First-principles data

Q: What does DD-r2SCANH give for ScInAl₂N₄ (P2/m) (P = 2 GPa)?
A: The calculated band gap is 3.2 eV.